DFT results

According to PBE0-D3(BJ)//ωB97X-D3(BJ), gaseous RuI2(CO)4 (name: tetracarbonyldiiodoruthenium) (remark: not checked against measurements; probably a little low, as the bonds to iodine come out too short) has an E(neutral) − E(anion) with both at the neutral equilibrium geometry of 1.04 eV and a VDE of the anionic complex of weakly interacting fragments of 3.14 eV.